DFT results

Formula	Space group	System	Method	Remark	Result
a 6-atom Au cluster on Si(111), with one CH3 on each top Si atom	-	lowest form found, unreacted with the surface	r²SCAN+rVV10	this method missed its lab check; may include a change of the surface itself; a larger cell may hold a lower, longer shape; the program warned about an electronic state	binding energy of one atom to the rest of the adsorbed cluster, relative to an isolated adatom (positive if bound) 3.06 eV
antiperovskite La₃AlC	-	r²SCAN geometry	HSE	-	ballistic conductance per unit area across the (001) plane 0.184 ×10¹⁵ S/m²; ballistic conductance per unit area across the (110) plane 0.179 ×10¹⁵ S/m²; ballistic conductance per unit area across the (111) plane 0.182 ×10¹⁵ S/m²
amorphous AlOF	-	reaction Al(CH3)2* + F* + Al(CH3)3(g) → Al(CH3)3* + AlF(CH3)2(g) at a top Al atom (originally bonded to 4 F and 2 O), in a rebuilt form of the surface, 1.39 nm² cell	rev-vdW-DF2//r²SCAN+rVV10	not checked against measurements; a state may be metastable; one site of one small amorphous model	reaction energy of the ligand's uptake 1.29 eV
W (110), bare	-	H2O adsorbed on a full inhibitor layer of 2,2,6,6-tetramethyl-3,5-heptanedione (enol) (bound by Hthd → C11H19O2* + ½ H2; 1.3 per nm²), 1.48 nm² supercell	r²SCAN+rVV10	-	change in surface dipole moment per simulation cell upon adsorption (positive when its positive end faces outward) 0.11 e Å; work function change ΔΦ on adsorption -0.14 eV; ΔZPE for adsorption 0.07 eV; adsorption entropy from harmonic vibrational frequencies at 250 °C and 1 bar -137 J/(mol K)
gaseous IrI3	-	-	PBE0-D3(BJ)	a ground state's spin is unsure	Ir-L bond length (L bound through I) 2.482 angstrom; IAO charge on the central Ir 0.36 e; net Bader charge on the Ir center 0.25 e
AlF₃ bulk	R-3c	etch reaction AlF3(s) + HBr(g) → AlF2Br(g) + HF(g)	HSE06-D3(BJ)//r²SCAN+rVV10	only r2SCAN+rVV10 has a lab check's verdict	energy of the overall reaction per atom removed 3.28 eV
reaction Al(N(CH3)2)2(EtCp)* → Al(N(CH3)2)2* + (EtCp)* on Al/Ir-terminated IrAl(110)	-	-	RPBE//rev-vdW-DF2	-	energy barrier for the surface reaction from the adsorbed initial state 0.60 eV; energy of the activated complex relative to the reactant in the gas phase -0.40 eV
niobium monosulfide	#187	-	r²SCAN + spin-orbit coupling	not checked against measurements	aa component of the squared intraband plasma frequency, (ħω_p,aa)² 30.1 eV²; squared Drude plasma frequency (ħω_p)² along c 50.7 eV²
COOH* dissociation to CO₂* + H* at the (110) surface of molybdenum	-	-	RPBE//rev-vdW-DF2	not checked against measurements	ΔrE for separately adsorbed species -0.68 eV
amorphous In-Ga mixed oxide with a molar In-to-Ga ratio of 1:2	-	O atom (bonded to 1 In and 2 Ga; 3.00 Å from the defect) at interstitial H (charge -1; as H on metal; nearest metals Ga at 1.5 Å, In at 3.0 Å, In at 3.0 Å, Ga at 3.1 Å and Ga at 3.2 Å)	r²SCAN	not checked against measurements; a learned potential made the glass; usually not the lowest form at this charge; without the cell's charged background, about 0.2 eV higher per unit of positive charge; with the core hole its sign may differ	O 1s XPS binding energy shift (initial-state approximation) referenced to the mean of all O sites in the defect-free film -0.19 eV; initial-state O 1s core-level binding energy shift relative to the same atom in the defect-free structure -0.21 eV
the aqueous conversion of [Ga(HO2)2(H2O)4]⁺ (octahedral, singlet, ligand bound by 2 O, protonated at O ×2) to [Ga(HO2)2(H2O)3]⁺ (trigonal bipyramidal, singlet, ligand bound by 2 O, protonated at O ×2)	-	balanced by liquid water; ligand, in any protonation state: peroxide	r²SCAN-D4/SMD//B3LYP-D4 with no outer waters	not checked against measurements	standard ΔG at 25 °C 18.8 kJ mol⁻¹
amorphous In-Ga-Zn-O (In:Ga:Zn = 2:2:1)	-	Zn atom (bonded to 4 O; 3.35 Å from the defect) at interstitial H (charge +1; as a hydroxyl; nearest metals Ga at 2.2 Å, Ga at 2.5 Å, Ga at 2.7 Å, In at 2.8 Å and Ga at 3.3 Å)	LAK on r²SCAN geometries	such values missed their lab check; a learned potential made the glass	⁶⁷Zn quadrupole coupling constant (C_Q) -24.9 MHz
benzene adsorbed on bare C54-TiSi2(001)	-	associative (non-dissociative) adsorption at 0.64 nm⁻²	r²SCAN+rVV10	not checked against measurements; the thin slab distorts; the surface is metastable, as it has a lower form	adsorption energy, negative when adsorption is favourable -0.75 eV
zinc-blende Si₀.₅Ge₀.₅	#216	N_{Si}, ordered-alloy cell, N↑ − N↓ equivalent to 0 μB with defect charge +1 and 1 μB with defect charge 0	HSE	such barriers missed their lab check, and real ones can be far lower	Marcus barrier for electron capture in charge state +1 1.78 eV; height of the crossing point above the initial-state minimum in the configuration coordinate diagram, hole capture at q = 0 1.55 eV; Marcus activation energy for hole capture by the defect in charge state 0 1.52 eV
aluminum nitride	-	Hᵢ–Ti_{Al} complex, charge 0, atom: Ti with 1 H at 1.72 Å and 4 N at 1.94 to 2.05 Å, part of the defect	r²SCAN	-	net Bader charge on Ti in the ground state 1.98 e
gas-phase reaction SiH3(NH2) → SiH3 + NH2	-	-	PBE0-D3(BJ)	not checked against measurements	bond strength as the dissociation enthalpy at T = 298 K 411.3 kJ mol⁻¹; reaction entropy change at 298 K, 1 bar 147 J/(mol K)
surface reaction cyclo[CH(SiI₃)CHCHCHCH](ads) → cyclo[CH(SiI₂)CHCHCHCH](ads) + I(ads) on NiSi(111) with mixed Ni/Si termination	-	-	harmonic transition-state theory on RPBE//rev-vdW-DF2	-	log10 of the forward rate coefficient in s⁻¹ at 200 °C 7.7; log10 of the forward rate coefficient in s⁻¹ at 300 °C 8.5; log10 of the forward rate coefficient in s⁻¹ at 400 °C 9.1; log10 of the reverse reaction rate per site in s⁻¹ at unit coverages and 300 °C -0.4; log10 γ at 300 °C, γ = reaction probability per gas-surface collision -7.6
amorphous In-Ga-Zn-O (In:Ga:Zn = 1:1:2)	-	O atom (bonded to 1 In, 1 Ga and 1 Zn; 2.66 Å from the defect) at an O vacancy (charge 0; the missing O was bonded to 2 Ga and 1 Zn; nearest metals Ga at 1.5 Å, Ga at 1.8 Å, Ga at 3.2 Å, Zn at 3.3 Å and Zn at 3.4 Å)	r²SCAN	such values missed their lab check; a learned potential made the glass; includes a lasting rearrangement of the glass	C_Q(¹⁷O) -4.93 MHz; asymmetry parameter η of the electric field gradient tensor 0.89
aqueous cleavage of the Si-F bond of Si(OSiH3)2(OH)-F (a cluster model of fluorinated SiO2) by acid hydrolysis with H3O⁺	-	microsolvated by 3 extra waters, 1 mol/L etchant, associative route	r²SCAN-D4/SMD//B3LYP-D4	this method missed its lab check; the change with temperature is unreliable; probably too high, as the hydronium must stay beside the bond	log10(k_Eyring/s⁻¹) per bond at 80 °C with 1 mol/L etchant -1.5; log10(k_Eyring/s⁻¹) per bond at 160 °C with 1 mol/L etchant -0.5
gas-phase reaction BF3(thf) → BF3 + THF	-	thf: tetrahydrofuran	a collision-limit estimate on PBE0-D3(BJ)	not checked against measurements; at the collision or kT/h limit	upper limit of log10 k∞ (k∞ in s⁻¹) at 400 °C 13.1
(1̄11) facet of monoclinic HfO₂ bearing 2.3 terminal and 6.9 bridging chlorine atoms per square nanometer	-	bis(cyclopentadienyl)ruthenium adsorbed, 10 Pa gas pressure, 1.31 nm² cell	transition-state theory on r²SCAN+rVV10	not checked against measurements; includes the strain of a crowded layer	lg θeq for molecular adsorption at 250 °C, with no reactions considered -7.9
bare (0001)-oriented ruthenium surface	-	adsorbed product of the step Ru(EtCp)2 → C14H17Ru* + H* (Ru(EtCp)2 dissociates at a C-H bond of an ethyl's CH3), surface coverage 0.99 nm⁻²	r²SCAN on r²SCAN+rVV10 geometries	the product may have lower forms	work function of the adsorbate-covered surface 3.21 eV
one Pd atom on free-standing monolayer 1H-MoSe2 with O in place of one Se of the upper face	-	where it lands from above, in a periodic sheet of 81 atoms	HSE06+rVV10 on r²SCAN+rVV10 geometries	-	highest occupied eigenvalue aligned to the electrostatic vacuum potential on the atom's side -5.65 eV; bottom empty electronic level, measured from the vacuum level on the side where the atom sits -3.84 eV
gas-phase dissociation SiMe3(NEt2) → SiMe3 + NEt2	-	-	CCSD(T)//ωB97X-D3(BJ)	not checked against measurements	bond dissociation energy at 0 K 4.10 eV